Calculated properties

- La, (0001) film, about 12 Å thick, with Sm for the outermost La: DFT (PBEsol) mean nearest-neighbor separation 3.642 Å, thickness t measured between outermost atomic centres 8.909 Å, separation between a replacement atom and the closest atom in the rest of the thin film 3.642 Å
- C49 TiSi2 (space group Cmcm), (100) surface, 5.3 Å film: DFT (PBE) mean nearest-neighbor separation 2.502 Å, distance between the top and bottom atomic planes of the slab 3.910 Å, shortest interatomic distance 2.405 Å
- 2H-aluminum nitride(10-10) surface, 8.1 Å film: DFT (PBE) mean nearest-neighbor separation 1.836 Å, distance between the top and bottom atomic planes of the slab 6.253 Å, shortest interatomic distance 1.780 Å
- InAsS4 (space group P2/m), sheet, 2 layers: PBE+D3(BJ) mean nearest-neighbor separation 2.450 Å, thickness t measured between outermost atomic centres 8.463 Å, mean interlayer distance 5.544 Å
- bridgmanite (MgSiO3) (space group Pnma), (100) surface, 9.9 Å film: DFT (PBEsol) mean nearest-neighbor separation 1.791 Å, distance between the top and bottom atomic planes of the slab 9.364 Å, shortest interatomic distance 1.669 Å
- iridium oxide(001) surface (space group P42/mnm), 4.7 Å film: DFT (PBEsol) mean nearest-neighbor separation 1.905 Å, distance between the top and bottom atomic planes of the slab 3.098 Å, shortest interatomic distance 1.880 Å
- IrCoAl2, (110) slab, about 8 Å thick, with Ti for the outermost Al: DFT (PBEsol) mean nearest-neighbor separation 2.493 Å, thickness t measured between outermost atomic centres 6.508 Å, separation between a replacement atom and the closest atom in the rest of the thin film 2.536 Å
- GaAlNAs(11-20) surface (space group R3m), 5.4 Å film: DFT (PBEsol) mean nearest-neighbor separation 2.007 Å, distance between the top and bottom atomic planes of the slab 4.541 Å, shortest interatomic distance 1.810 Å
- monoclinic gallium oxide(100) surface, 11.8 Å film: DFT-LDA mean nearest-neighbor separation 1.851 Å, distance between the top and bottom atomic planes of the slab 9.939 Å, shortest interatomic distance 1.817 Å
- rock salt hafnium carbide(001) surface (space group Fm-3m), 13.9 Å film: DFT (PBEsol) mean nearest-neighbor separation 2.261 Å, distance between the top and bottom atomic planes of the slab 11.55 Å, shortest interatomic distance 2.206 Å
- Pb6SSe2Te3(010) surface (space group C2/m), 13.2 Å film: DFT (PBEsol) mean nearest-neighbor separation 2.902 Å, distance between the top and bottom atomic planes of the slab 11.34 Å, shortest interatomic distance 2.751 Å
- ordered In0.75Al0.25N(11-20) surface (space group P3m1), 8.6 Å film: DFT (PBEsol) mean nearest-neighbor separation 2.015 Å, distance between the top and bottom atomic planes of the slab 7.236 Å, shortest interatomic distance 1.800 Å